{"formula": "SrCaCr₂O₈", "sg": "C2/m", "xc": "DFT-HSE06", "average distance from Ca to its 6 nearest neighbors [angstrom]": 2.409, "average distance from Sr to its 6 nearest neighbors [angstrom]": 2.558}